Relaxed structures from a DFT study of these cases:
- an O vacancy with added S near the interface of monoclinic HfO2(001) on amorphous SiO2
- an O vacancy near the interface of monoclinic HfO2(001) on amorphous SiO2

They can include metastable forms and reference structures, such as a clean host or a free molecule. Learned potentials proposed many of the starting structures, and made any amorphous part.

A periodic cell (Hf50O177SSi39, charge +6), relaxed in r2SCAN:
267
Lattice="11.4649 0 0 0.1224 11.5557 0 0 0 26.6217" pbc="T T T"
O 0.545 4.079 0.026
O 10.488 1.827 0.075
O 2.89 8.639 0.082
O 7.943 8.831 0.085
O 3.444 11.31 0.078
O 1.188 6.744 0.191
O 6.109 4.132 0.268
O 2.789 2.275 0.518
O 9.658 5.27 0.542
O 0.592 9.306 0.479
O 7.442 0.24 0.625
Hf 5.659 11.377 0.624
O 5.441 6.954 0.748
Hf 9.997 9.001 0.931
Hf 3.521 6.774 0.957
Hf 0.777 2.229 1.176
Hf 7.74 4.486 1.179
Hf 9.139 0.778 1.358
Hf 4.689 3.172 1.356
Hf 0.126 5.572 1.547
Hf 2.398 10.092 1.521
Hf 6.832 7.957 1.609
O 1.184 0.298 1.779
O 8.273 2.675 1.772
O 3.59 4.888 1.772
O 5.841 9.686 1.849
O 10.644 7.352 2.004
O 5.466 1.451 2.367
O 7.757 6.147 2.436
O 10.137 10.679 2.392
O 0.907 3.768 2.533
O 3.281 8.338 2.567
O 10.806 1.746 2.717
O 8.603 8.657 2.693
O 6.282 4.031 2.795
O 1.669 6.277 2.83
O 3.863 10.957 2.752
O 3.522 2.832 3.248
O 10.342 5.117 3.243
O 8.155 0.553 3.28
O 1.265 9.721 3.311
O 5.894 7.553 3.468
Hf 7.13 2.279 3.621
Hf 0.322 11.535 3.613
Hf 2.606 4.598 3.668
Hf 9.487 6.956 3.662
Hf 4.852 9.316 3.67
Hf 3.976 1.033 3.985
Hf 8.67 10.28 4.037
Hf 10.848 3.338 4.109
Hf 6.297 5.669 4.127
Hf 1.765 7.907 4.12
O 1.941 0.732 4.441
O 6.653 10.028 4.426
O 8.84 3.051 4.474
O 4.294 5.389 4.503
O 11.226 7.573 4.569
O 5.859 1.282 5.034
O 10.542 10.513 5.047
O 1.302 3.581 5.121
O 8.179 5.914 5.106
O 3.668 8.21 5.164
O 11.138 1.442 5.315
O 4.365 10.691 5.307
O 6.567 3.752 5.365
O 2.034 6.048 5.439
O 8.921 8.359 5.359
O 3.591 1.974 5.949
O 8.275 11.257 5.924
O 10.484 4.362 5.969
O 5.919 6.576 6.079
O 1.399 8.892 6.08
Hf 1.591 1.712 6.229
Hf 6.296 10.959 6.233
Hf 8.458 4.059 6.282
Hf 10.839 8.606 6.303
Hf 3.906 6.336 6.352
Hf 9.878 0.418 6.635
Hf 3.192 9.675 6.626
Hf 5.332 2.704 6.677
Hf 7.679 7.333 6.734
Hf 0.739 5.041 6.755
O 8.935 2.228 7.089
O 4.326 4.476 7.135
O 6.627 9.087 7.075
O 2.074 11.316 7.12
O 11.283 6.831 7.241
O 10.917 10.281 7.648
O 6.222 1.011 7.67
O 1.628 3.334 7.749
O 8.546 5.67 7.767
O 0.059 1.326 7.929
O 3.758 8.052 7.916
O 4.736 10.519 7.907
O 6.993 3.628 7.968
O 9.337 8.206 8.011
O 2.45 5.875 8.064
O 8.876 0.119 8.503
O 4.326 2.371 8.598
O 11.164 4.75 8.673
O 6.59 7.024 8.725
Hf 7.892 1.881 8.842
Hf 0.943 11.248 8.848
Hf 3.311 4.074 8.9
Hf 5.659 8.814 8.896
Hf 10.189 6.523 9.028
Hf 4.708 0.513 9.278
Hf 9.393 9.856 9.266
Hf 0.084 2.915 9.36
Hf 7.056 5.175 9.384
O 2.664 0.345 9.593
Hf 2.499 7.203 9.581
O 7.417 9.646 9.599
O 9.583 2.493 9.845
O 5.037 4.821 9.878
O 0.501 7.25 9.944
O 2.329 9.363 9.878
O 11.239 10.111 10.194
O 6.584 0.831 10.272
O 2.017 2.991 10.359
O 8.9 5.383 10.368
O 0.362 1.018 10.502
O 7.273 3.276 10.528
O 5.21 10.158 10.496
O 2.713 5.422 10.614
O 4.39 7.581 10.611
O 9.544 7.919 10.782
O 9.015 10.986 11.083
O 4.305 1.376 11.202
O 11.219 3.789 11.286
S 1.983 9.953 11.289
Hf 2.29 1.224 11.414
Hf 7.132 10.652 11.44
Hf 9.16 3.677 11.568
O 6.656 5.968 11.626
Hf 4.686 5.668 11.697
Hf 6.136 2.2 11.835
Hf 11.336 8.282 11.802
Hf 10.593 0.078 11.889
Hf 1.55 4.378 12.057
O 6.974 8.653 12.072
Hf 4.961 8.891 12.2
O 3.21 10.081 12.153
O 1.755 7.479 12.324
Hf 8.288 7 12.352
O 4.895 3.735 12.554
O 10.835 9.906 12.732
O 7.29 0.742 12.849
O 9.695 1.712 12.862
O 2.501 2.744 12.917
O 0.948 0.513 13.008
O 7.631 3.125 13.039
O 9.311 5.099 13.015
O 5.634 10.596 13.115
O 3.044 5.399 13.153
O 10.463 7.204 13.251
O 4.257 7.432 13.308
O 0.486 5.095 13.499
Si 2.688 6.945 13.564
O 4.767 1.509 13.719
Si 8.284 1.777 13.706
Si 3.946 2.942 13.667
Si 10.536 5.692 13.946
O 1.568 9.823 14.249
O 8.022 7.201 14.265
Si 5.128 0.002 14.373
Si 0.938 11.32 14.473
O 2.14 7.39 15.006
O 10.866 11.199 15.003
O 3.821 3.566 15.084
O 4.024 10.839 15.078
O 8.214 1.753 15.309
O 6.247 0.233 15.462
O 10.377 5.378 15.502
Si 1.528 8.808 15.539
O 8.931 9.342 15.474
O 1.71 0.461 15.624
Si 8.242 7.874 15.738
O 11.435 8.761 15.924
Si 10.333 9.966 15.98
Si 6.916 1.439 16.316
Si 2.987 11.07 16.317
O 5.964 2.754 16.378
O 6.79 7.992 16.389
Si 4.581 3.612 16.529
O 2.398 9.59 16.671
O 4.793 5.182 16.773
O 9.12 7.064 16.842
Si 10.279 5.95 17.043
O 3.528 0.311 17.526
O 3.521 2.962 17.533
O 0.224 6.623 17.457
O 10.226 10.547 17.455
O 4.596 7.752 17.61
O 7.201 0.865 17.782
Si 6.086 8.39 17.787
Si 4.234 6.195 17.926
O 6.285 9.986 17.865
O 2.654 6.023 18.084
O 9.995 4.83 18.202
Si 3.107 1.652 18.377
O 1.527 1.572 18.657
Si 1.24 6.448 18.713
Si 7.025 11.12 18.76
Si 10.059 10.665 19.06
O 6.68 7.758 19.165
O 5.018 5.722 19.252
O 8.465 10.687 19.363
O 10.693 0.449 19.528
O 1.391 7.818 19.535
Si 10.73 4.469 19.649
O 3.993 1.71 19.7
O 0.645 5.313 19.691
Si 0.405 1.506 19.836
O 10.786 9.427 19.81
O 11.12 2.925 19.852
O 5.956 11.375 19.937
Si 6.185 6.496 20.056
O 7.434 5.529 20.328
Si 0.754 8.98 20.435
O 1.814 10.217 20.436
Si 4.816 0.787 20.732
O 9.827 4.855 20.933
O 1.187 1.08 21.216
O 5.501 6.864 21.493
O 3.666 0.025 21.611
O 5.832 1.718 21.554
Si 8.359 5.024 21.552
Si 2.18 11.299 21.603
O 5.235 4.217 21.958
O 0.552 8.515 21.983
O 7.763 3.603 22.119
Si 6.264 3.028 22.36
Si 5.048 5.72 22.541
O 8.332 6.149 22.749
O 1.669 10.649 23.026
O 3.554 5.842 23.096
Si 0.742 9.332 23.362
O 6.08 2.541 23.914
O 5.988 5.806 23.865
Si 7.388 6.558 24.007
O 10.767 9.748 23.967
O 10.146 0.669 24.297
O 1.684 4.708 24.324
O 7.123 8.129 24.254
O 11.248 2.965 24.382
Si 3.201 5.165 24.519
O 1.356 8.396 24.548
O 8.27 10.408 24.477
O 3.55 1.427 24.578
O 10.676 5.471 24.745
Si 9.806 10.744 24.761
Si 4.82 2.442 24.882
O 4.096 3.881 24.968
Si 0.319 4.344 25.025
Si 11.094 1.594 25.165
Si 7.279 9.39 25.25
O 8.099 5.994 25.38
O 1.128 1.076 25.684
O 3.396 6.201 25.714
O 5.947 10.178 25.697
Si 9.665 6.173 25.773
Si 2.764 1.084 25.952
O 10.135 7.681 26.014
Si 1.399 8.224 26.137
O 5.222 1.813 26.362
O 9.947 10.76 26.406

A periodic cell (Hf50O177SSi39, charge +6), relaxed in r2SCAN:
267
Lattice="11.4649 0 0 0.1224 11.5557 0 0 0 26.6217" pbc="T T T"
O 0.531 4.057 0.01
O 10.469 1.824 0.066
O 2.89 8.612 0.063
O 7.938 8.839 0.104
O 3.418 11.287 0.082
O 1.186 6.718 0.18
O 6.085 4.122 0.268
O 2.771 2.256 0.491
O 0.597 9.289 0.461
O 7.433 0.233 0.619
O 9.656 5.267 0.552
Hf 5.667 11.367 0.579
O 5.494 6.955 0.741
Hf 3.573 6.749 0.842
Hf 10.004 8.995 0.912
Hf 0.767 2.219 1.15
Hf 7.715 4.489 1.155
Hf 9.118 0.768 1.34
Hf 4.671 3.152 1.309
Hf 0.13 5.569 1.512
Hf 2.387 10.065 1.498
Hf 6.83 7.989 1.627
O 3.574 4.884 1.739
O 1.171 0.284 1.778
O 8.267 2.68 1.779
O 5.813 9.703 1.873
O 10.657 7.359 2.022
O 5.453 1.452 2.372
O 7.753 6.149 2.442
O 10.127 10.68 2.421
O 0.895 3.761 2.509
O 3.271 8.332 2.571
O 10.802 1.739 2.712
O 8.606 8.659 2.717
O 6.28 4.032 2.787
O 1.629 6.259 2.837
O 3.814 10.939 2.794
O 3.482 2.807 3.203
O 10.319 5.102 3.224
O 8.132 0.539 3.271
O 1.208 9.69 3.264
O 5.885 7.555 3.491
Hf 7.115 2.268 3.585
Hf 2.604 4.593 3.609
Hf 9.49 6.941 3.639
Hf 0.317 11.519 3.583
Hf 4.82 9.312 3.684
Hf 3.961 1.029 3.966
Hf 8.669 10.288 4.046
Hf 10.835 3.337 4.069
Hf 6.312 5.666 4.092
Hf 1.76 7.902 4.076
O 1.92 0.73 4.434
O 6.654 10.011 4.445
O 8.833 3.025 4.486
O 4.309 5.358 4.469
O 11.218 7.503 4.626
O 5.843 1.259 5.041
O 1.277 3.588 5.094
O 8.191 5.898 5.106
O 10.554 10.494 5.129
O 3.636 8.177 5.182
O 11.111 1.446 5.318
O 6.556 3.728 5.361
O 2.035 6.029 5.413
O 8.931 8.355 5.387
O 4.353 10.65 5.366
O 3.575 2.031 5.897
O 8.276 11.301 5.912
O 10.474 4.391 5.953
O 1.366 8.979 5.957
O 5.95 6.54 6.076
Hf 1.575 1.741 6.179
Hf 8.457 4.05 6.243
Hf 6.282 10.946 6.216
Hf 3.936 6.295 6.285
Hf 10.856 8.595 6.287
Hf 5.315 2.677 6.648
Hf 9.898 0.416 6.653
Hf 0.742 5.037 6.706
Hf 7.693 7.316 6.721
Hf 3.139 9.581 6.7
O 8.994 2.252 7.138
O 4.323 4.449 7.141
O 6.675 9.089 7.103
O 2.197 11.435 7.105
O 11.364 6.856 7.329
O 6.198 1.011 7.694
O 1.601 3.348 7.727
O 8.559 5.647 7.778
O 3.998 7.894 7.832
O 0.1 1.266 7.933
O 10.92 10.239 7.853
O 6.984 3.615 7.956
O 2.422 5.877 7.994
O 9.334 8.162 8.036
O 4.736 10.483 7.971
O 8.775 0.091 8.437
O 4.229 2.31 8.593
O 1.991 9.213 8.602
O 11.136 4.693 8.695
Hf 1.17 11.099 8.747
Hf 7.875 1.887 8.806
Hf 3.27 4.068 8.846
O 6.645 7.035 8.759
Hf 5.655 8.791 8.878
Hf 10.245 6.5 9.037
Hf 9.277 9.853 9.197
Hf 4.711 0.495 9.304
Hf 0.042 2.827 9.323
Hf 7.08 5.172 9.333
Hf 2.452 7.367 9.315
O 7.404 9.691 9.589
O 2.717 0.096 9.804
O 5.03 4.818 9.82
O 9.555 2.425 9.909
O 0.473 7.242 10.13
O 6.586 0.846 10.303
O 1.952 2.891 10.331
O 8.889 5.407 10.4
O 0.313 0.78 10.531
O 7.255 3.308 10.529
O 2.657 5.418 10.536
O 4.373 7.626 10.618
O 5.289 10.157 10.563
O 9.492 7.988 10.819
O 9.19 11.01 10.94
O 0.981 9.835 11.118
O 4.285 1.419 11.22
O 11.209 3.712 11.306
Hf 2.272 1.195 11.438
S 2.269 9.108 11.388
Hf 7.251 10.727 11.438
Hf 9.144 3.699 11.555
Hf 4.618 5.709 11.552
O 6.586 6.045 11.629
Hf 6.111 2.247 11.835
Hf 1.529 4.401 11.96
Hf 11.087 8.26 11.982
Hf 10.569 0.226 12.096
O 7.093 8.754 12.13
Hf 5.101 8.957 12.241
O 3.148 10.022 12.152
Hf 8.188 6.966 12.407
O 4.854 3.811 12.52
O 1.791 7.966 12.504
O 10.537 9.939 12.72
O 7.378 0.785 12.836
O 2.487 2.809 12.901
O 9.702 1.843 12.991
O 9.33 5.122 13.015
O 2.992 5.628 13.032
O 0.946 0.524 13.08
O 7.585 3.187 13.052
O 5.639 10.693 13.118
O 0.496 5.331 13.319
O 10.353 7.268 13.495
O 4.277 7.656 13.463
Si 3.936 3.015 13.649
O 4.806 1.606 13.715
Si 2.786 7.086 13.693
Si 8.249 1.876 13.77
Si 10.541 5.684 13.978
O 7.866 7.134 14.289
O 1.501 9.85 14.324
Si 5.113 0.089 14.384
Si 0.908 11.349 14.561
O 3.955 10.986 15.044
O 10.801 11.209 14.983
O 3.784 3.658 15.055
O 2.083 7.43 15.078
O 8.163 1.842 15.362
O 8.935 9.259 15.434
O 6.233 0.289 15.472
O 10.486 5.226 15.499
Si 1.511 8.868 15.647
O 1.634 0.488 15.733
Si 8.222 7.808 15.748
Si 10.261 9.984 16.011
O 11.438 8.851 16.079
Si 6.86 1.502 16.364
O 5.898 2.808 16.374
Si 2.99 11.147 16.361
Si 4.528 3.689 16.524
O 6.818 7.937 16.471
O 4.75 5.258 16.747
O 9.165 6.949 16.739
O 2.465 9.64 16.704
Si 10.329 5.861 17.034
O 0.255 6.576 17.424
O 10.042 10.615 17.443
O 3.563 0.4 17.534
O 3.469 3.032 17.522
O 4.61 7.808 17.659
O 7.137 0.926 17.821
Si 6.115 8.414 17.847
O 6.359 10.002 17.843
Si 4.246 6.246 17.955
O 2.671 6.074 18.127
O 10.02 4.791 18.216
Si 3.107 1.728 18.41
O 1.536 1.604 18.684
Si 1.236 6.466 18.729
Si 6.991 11.159 18.794
Si 10.007 10.721 19.076
O 5.072 5.727 19.229
O 6.695 7.792 19.229
O 8.427 10.788 19.439
O 10.703 0.479 19.475
O 1.332 7.866 19.494
O 4.013 1.796 19.714
Si 10.745 4.474 19.692
O 0.651 5.332 19.701
O 10.738 9.457 19.768
Si 0.402 1.524 19.861
O 11.121 2.937 19.902
O 5.852 11.355 19.901
Si 6.208 6.497 20.086
O 7.455 5.529 20.348
Si 0.704 9.019 20.418
O 1.776 10.242 20.43
Si 4.796 0.814 20.737
O 9.84 4.888 20.958
O 1.159 1.093 21.243
O 5.878 1.693 21.529
O 5.497 6.844 21.506
O 3.633 0.066 21.602
Si 8.369 5.016 21.582
Si 2.154 11.31 21.609
O 5.264 4.188 21.932
O 0.501 8.539 21.961
O 7.787 3.582 22.131
Si 6.286 3.001 22.355
Si 5.046 5.678 22.534
O 8.324 6.132 22.783
O 3.539 5.772 23.045
O 1.661 10.636 23.026
Si 0.724 9.324 23.359
O 6.066 2.498 23.899
O 5.968 5.77 23.871
Si 7.363 6.524 24.033
O 10.761 9.745 23.985
O 10.114 0.661 24.297
O 1.668 4.709 24.317
O 7.115 8.095 24.28
O 11.237 2.951 24.367
Si 3.2 5.131 24.489
O 1.343 8.37 24.531
O 8.259 10.388 24.491
O 3.527 1.367 24.553
O 10.649 5.452 24.743
Si 9.791 10.735 24.775
Si 4.792 2.395 24.851
O 4.067 3.827 24.942
Si 0.307 4.333 25.007
Si 11.073 1.585 25.153
Si 7.269 9.367 25.256
O 8.075 5.957 25.411
O 3.466 6.184 25.646
O 1.103 1.056 25.68
O 5.923 10.138 25.69
Si 9.648 6.157 25.776
Si 2.745 1.053 25.932
O 10.115 7.665 26.023
Si 1.392 8.192 26.122
O 5.194 1.776 26.34
O 9.951 10.759 26.419

A periodic cell (Hf50O177SSi39, charge +5, net moment 1 μB), relaxed in r2SCAN:
267
Lattice="11.4649 0 0 0.1224 11.5557 0 0 0 26.6217" pbc="T T T"
O 0.531 4.06 0.015
O 10.472 1.825 0.067
O 2.887 8.614 0.071
O 7.934 8.84 0.102
O 3.425 11.292 0.087
O 1.18 6.72 0.182
O 6.09 4.129 0.275
O 2.772 2.262 0.495
O 9.652 5.27 0.545
O 0.594 9.293 0.468
O 7.434 0.24 0.602
Hf 5.668 11.373 0.595
O 5.482 6.966 0.742
Hf 3.564 6.749 0.865
Hf 10 8.999 0.916
Hf 0.767 2.219 1.159
Hf 7.72 4.489 1.167
Hf 9.115 0.771 1.339
Hf 4.678 3.156 1.324
Hf 0.129 5.57 1.522
Hf 2.39 10.067 1.509
Hf 6.823 7.991 1.633
O 3.58 4.882 1.749
O 1.179 0.288 1.775
O 8.27 2.682 1.781
O 5.818 9.71 1.88
O 10.647 7.354 2.009
O 5.452 1.447 2.368
O 7.747 6.15 2.442
O 10.122 10.682 2.397
O 0.899 3.759 2.515
O 3.274 8.33 2.576
O 10.803 1.738 2.712
O 8.605 8.656 2.711
O 6.28 4.028 2.794
O 1.637 6.257 2.835
O 3.817 10.937 2.802
O 3.49 2.81 3.217
O 10.32 5.1 3.223
O 8.123 0.538 3.256
O 1.212 9.692 3.261
O 5.881 7.555 3.49
Hf 7.115 2.269 3.599
Hf 2.603 4.593 3.631
Hf 9.49 6.943 3.644
Hf 0.316 11.52 3.587
Hf 4.818 9.314 3.705
Hf 3.956 1.027 3.982
Hf 8.661 10.29 4.036
Hf 10.843 3.336 4.081
Hf 6.311 5.669 4.104
Hf 1.763 7.905 4.088
O 1.921 0.719 4.444
O 8.837 3.019 4.486
O 4.31 5.361 4.479
O 6.646 10.005 4.452
O 11.22 7.51 4.6
O 5.84 1.265 5.038
O 1.284 3.586 5.099
O 8.194 5.9 5.103
O 10.537 10.505 5.066
O 3.639 8.185 5.194
O 11.124 1.45 5.313
O 6.559 3.73 5.365
O 2.041 6.031 5.416
O 8.931 8.354 5.378
O 4.349 10.655 5.382
O 3.573 2.015 5.912
O 10.477 4.387 5.95
O 8.266 11.311 5.89
O 1.366 8.966 5.952
O 5.953 6.553 6.075
Hf 1.576 1.709 6.214
Hf 6.279 10.946 6.231
Hf 8.459 4.048 6.253
Hf 3.937 6.309 6.303
Hf 10.851 8.591 6.287
Hf 9.891 0.419 6.625
Hf 5.314 2.678 6.658
Hf 0.745 5.033 6.714
Hf 7.702 7.319 6.731
Hf 3.119 9.595 6.734
O 8.989 2.26 7.136
O 4.327 4.455 7.145
O 6.706 9.101 7.117
O 2.157 11.411 7.135
O 11.35 6.845 7.301
O 6.196 1.013 7.685
O 1.61 3.339 7.727
O 10.893 10.269 7.693
O 8.565 5.647 7.77
O 0.088 1.262 7.937
O 4.003 7.901 7.852
O 6.984 3.612 7.959
O 2.426 5.883 8.002
O 9.36 8.17 8.033
O 4.751 10.476 7.979
O 8.789 0.106 8.415
O 4.227 2.311 8.591
O 1.965 9.201 8.619
O 11.154 4.699 8.689
O 6.646 7.018 8.746
Hf 7.879 1.876 8.818
Hf 1.085 11.059 8.815
Hf 3.272 4.073 8.857
Hf 5.709 8.803 8.9
Hf 10.241 6.502 9.038
Hf 9.366 9.891 9.18
Hf 4.687 0.493 9.31
Hf 0.057 2.826 9.318
Hf 7.084 5.161 9.34
Hf 2.483 7.374 9.335
O 7.454 9.632 9.65
O 2.702 0.078 9.807
O 5.037 4.795 9.834
O 9.569 2.426 9.9
O 0.484 7.252 10.105
O 6.554 0.842 10.29
O 1.974 2.908 10.329
O 8.897 5.358 10.373
O 0.344 0.834 10.507
O 7.262 3.285 10.528
O 2.669 5.428 10.544
O 4.402 7.602 10.636
O 5.287 10.131 10.573
O 9.441 7.878 10.817
O 9.089 11.155 10.918
O 4.275 1.418 11.221
O 1.082 9.888 11.214
O 11.22 3.711 11.305
Hf 2.26 1.195 11.434
Hf 7.237 10.707 11.427
S 2.338 9.116 11.454
Hf 9.154 3.683 11.557
Hf 4.634 5.693 11.566
O 6.604 6.032 11.629
Hf 6.107 2.235 11.83
Hf 11.079 8.342 11.84
Hf 10.537 0.221 12
Hf 1.535 4.399 11.964
O 7.128 8.737 12.177
O 3.233 9.988 12.248
Hf 5.142 8.909 12.265
Hf 8.229 6.952 12.403
O 4.856 3.793 12.534
O 1.808 7.948 12.506
O 10.473 9.972 12.679
O 7.327 0.797 12.848
O 2.479 2.801 12.904
O 9.683 1.821 12.965
O 7.586 3.195 13.049
O 9.355 5.116 13.006
O 3.001 5.609 13.04
O 0.915 0.534 13.058
O 5.659 10.656 13.143
O 0.522 5.284 13.362
O 10.41 7.279 13.376
O 4.295 7.615 13.48
Si 3.928 2.993 13.649
O 4.778 1.576 13.721
Si 2.788 7.069 13.691
Si 8.236 1.871 13.754
Si 10.563 5.724 13.947
O 7.942 7.112 14.31
O 1.471 9.851 14.302
Si 5.109 0.063 14.382
Si 0.88 11.356 14.528
O 3.957 10.949 15.049
O 10.79 11.207 15.001
O 3.782 3.639 15.056
O 2.085 7.43 15.074
O 8.153 1.835 15.351
O 6.212 0.284 15.488
O 10.468 5.324 15.487
O 8.911 9.278 15.464
Si 1.485 8.865 15.617
O 1.631 0.493 15.69
Si 8.224 7.813 15.759
O 11.412 8.823 16.048
Si 10.258 9.982 16.011
Si 2.966 11.14 16.335
Si 6.857 1.496 16.357
O 5.898 2.805 16.39
O 6.795 7.933 16.448
Si 4.523 3.678 16.52
O 4.739 5.25 16.743
O 2.419 9.643 16.69
O 9.144 6.989 16.809
Si 10.321 5.902 17.036
O 0.249 6.604 17.445
O 3.533 0.389 17.518
O 3.461 3.027 17.521
O 10.078 10.601 17.458
O 4.597 7.803 17.655
O 7.146 0.918 17.816
Si 6.105 8.408 17.829
O 6.353 9.996 17.841
Si 4.236 6.241 17.946
O 2.663 6.066 18.128
O 10.027 4.8 18.2
Si 3.093 1.716 18.394
O 1.521 1.602 18.679
Si 1.234 6.472 18.737
Si 6.994 11.152 18.784
Si 10.013 10.71 19.082
O 5.059 5.723 19.224
O 6.685 7.785 19.213
O 8.429 10.771 19.431
O 10.694 0.474 19.5
O 1.35 7.864 19.515
O 4.001 1.777 19.699
Si 10.739 4.477 19.678
O 0.647 5.334 19.706
O 10.743 9.451 19.787
Si 0.395 1.525 19.862
O 11.112 2.939 19.895
O 5.861 11.354 19.9
Si 6.196 6.496 20.075
O 7.441 5.526 20.339
Si 0.713 9.019 20.429
O 1.778 10.249 20.435
Si 4.796 0.813 20.727
O 9.828 4.89 20.942
O 1.163 1.103 21.242
O 5.87 1.707 21.513
O 5.487 6.848 21.496
O 3.637 0.069 21.603
Si 8.36 5.022 21.572
Si 2.156 11.319 21.611
O 5.252 4.196 21.937
O 0.518 8.539 21.972
O 7.777 3.592 22.128
Si 6.275 3.008 22.352
Si 5.04 5.689 22.535
O 8.321 6.147 22.764
O 1.661 10.647 23.029
O 3.537 5.792 23.056
Si 0.727 9.332 23.366
O 6.062 2.494 23.892
O 5.974 5.783 23.863
Si 7.368 6.54 24.023
O 10.755 9.751 23.971
O 10.119 0.666 24.296
O 1.673 4.705 24.321
O 7.113 8.109 24.273
O 11.24 2.954 24.371
Si 3.201 5.14 24.499
O 1.343 8.384 24.541
O 8.256 10.396 24.487
O 3.526 1.376 24.558
O 10.656 5.456 24.743
Si 9.79 10.739 24.772
Si 4.793 2.4 24.856
O 4.079 3.838 24.931
Si 0.311 4.335 25.015
Si 11.077 1.587 25.157
Si 7.266 9.377 25.261
O 8.084 5.967 25.391
O 1.108 1.056 25.679
O 3.46 6.185 25.662
O 5.92 10.145 25.694
Si 9.653 6.165 25.773
Si 2.749 1.058 25.941
O 10.116 7.675 26.012
Si 1.389 8.197 26.133
O 5.196 1.785 26.342
O 9.953 10.759 26.41
